First-principles data

Calculations on a Cu substitutional on Ir (Cu_Ir) (next to 12 Ir) in Ir3Rh (#123) (site fraction 1/24) with DFT-HSE06 yield a substitution energy of 0.6 eV.
Calculations on MoIr7 (#225) with optB88-vdW yield a density of states within about 0.4 eV of the Fermi level of 0.815 states/eV per atom.
With DFT (LDA), we obtain for Ce2YCd9 (#71) a density of states within about 0.4 eV of the Fermi level of 1.733 states/eV per atom, a spin polarisation near the Fermi level of 54.09 % and a largest spin moment on one atom of 0.766 μB.
With DFT-r2SCAN, we obtain for Si substituting for Al (next to 1 As and 3 P) in Ga2AlPAs2 (P3m1) (1 in 8) (remark: doubtful: the k-mesh, or the interpolation on it, may be too coarse) a mean distance from the doped site to its 4 nearest neighbours of 2.352 Å.
Calculations on a neutral As self-interstitial (As_i) in YPtAs (#194) (supercell of 36 atoms) with MGGAC yield a density of states within about 0.4 eV of the Fermi level of 0.225 states/eV per atom.
Calculations on substitutional Co (Co_Fe) in fcc Fe (#225) (12.5% Co doping) with DFT-PBEsol (remark: doubtful) yield a density of states within about 0.4 eV of the Fermi level of 1.523 states/eV per atom, a spin polarisation near the Fermi level of 3.77 %, a net spin moment of the cell of 3.052 μB and a largest spin moment on one atom of 1.584 μB.
With DFT-HSE06, we obtain for the (100) surface of SnGe2 (I-4m2) (6.3 Å film, hydrogen-capped) an electron affinity of 3.5 eV.
With DFT-r2SCAN, we obtain for Mg3Pt4Zn (I4/mmm) a density of states within about 0.4 eV of the Fermi level of 0.234 states/eV per atom.
Calculations on a (10-10)-oriented film of ScZr2Zn6 (~13 Å slab cut parallel to {11-20} of the hexagonal parent structure, with Mg occupying the outermost Zn sites) with HISS yield a density of states within about 0.2 eV of the Fermi level of 0.480 states/eV per atom.
With DFT-r2SCAN, we obtain for the (110) surface of Y2PdAg (P4/mmm) (9.9 Å film) (remark: doubtful) a density of states within about 0.2 eV of the Fermi level of 0.636 states/eV per atom.
Calculations on the (0 1 0) surface of MoPAs (#36) (5.7 Å slab) with DFT (LDA) yield a density of states within about 0.2 eV of the Fermi level of 0.771 states/eV per atom.
With mBEEF, we obtain for the neutral Te vacancy (V_Te) in a sheet of AlGeTe3 (supercell of 40 atoms) an electron affinity of 4.2 eV.
With DFT-PBEsol, we obtain for the (101) surface of Zr2Ta2Rh (I4/mmm) (9.7 Å film) a work function of 3.2 eV.
Calculations on the (0 1 0) surface of MgY2Te4 (#12) (10.6 Å slab) with DFT (LDA) (remark: doubtful: it includes the strain energy of another functional's geometry) yield a surface energy of 0.6 J/m².
Calculations on the (0 0 1) surface of Nb2Ni7 (#12) (5.9 Å slab) with DFT-HSE06 (remark: doubtful) yield a density of states within about 0.2 eV of the Fermi level of 0.522 states/eV per atom.
Calculations on the (11-20) surface of KNaHg2Br6 (R-3) (3.6 Å film) with EV93 yield a calculated smallest direct gap of 3.005 eV.
With MACE-MPA-0 (machine-learned potential), we obtain for a Te substitutional on S (Te_S) in Y4SnN2S (#187) (site fraction 1/4) a substitution energy of 2.3 eV.
Calculations on Ga substituting for Al (site 2 of 4) in InAl4PAs4 (Imm2) (1 in 20) with DFT-HSE06 yield a calculated widest gap near the Fermi level of 1.982 eV and a calculated gap between filled and empty levels of 1.982 eV.
With DFT-r2SCAN, we obtain for the neutral K vacancy (V_K) (9-fold site) in K7TaAs4 (#31) (supercell of 24 atoms) a mean outward shift of the defect site's first shell of neighbours of -0.333 Å and a largest shift of a host atom of 2.365 Å.
Calculations on As2SeSBr2 (#6) with r2SCAN+D3(BJ) yield an energy of mixing from AsSBr and AsSeBr in the P21/m structure of 2.576 meV/atom.
With r2SCAN+D3(BJ)-ATM, we obtain for Sr5Si4 (#12) a volume of 29 Å³ per atom.
Calculations on SrZnO2 (P3121) with MACE-MPA-0+D3(BJ) (machine-learned potential) yield a bulk modulus of 94 GPa.
Calculations on the (11-20) surface of ordered In0.5Ga0.5As0.5Sb0.5 (#156) (8.6 Å slab) with DFT-PBEsol yield a surface energy of 0.5 J/m².
With DFT-r2SCAN, we obtain for ScTiNi5Pd (#123) a lattice constant a of 3.699 Å, a lattice constant c of 7.307 Å, a density of 8.185 g/cm³, a mean distance to the nearest neighbour of 2.596 Å, a mean distance from Pd to its 12 nearest neighbours of 2.600 Å and a mean distance from Ni to its 12 nearest neighbours of 2.606 Å.